compound  symmetry  theory  bulk modulus B [GPa]
YSi (yttrium monosilicide)  No. 63  r2SCAN+rVV10  88
Bi<sub>2</sub>La<sub>2</sub>Ba<sub>2</sub>Sb  No. 166  r2SCAN+rVV10  21
RuAc<sub>5</sub>S<sub>4</sub>  No. 12  r2SCAN meta-GGA  61
BeRb<sub>2</sub>SiTe<sub>2</sub>Se<sub>2</sub>  No. 43  r2SCAN+rVV10  15
VSr<sub>2</sub>O<sub>4</sub>  No. 139  r2SCAN+U  135
Na<sub>3</sub>TeF  No. 221  r2SCAN meta-GGA  33
Ba3V2O8  R-3m  r2SCAN+U  79
Nb2Ru3Ge2  R3m  r2SCAN meta-GGA  224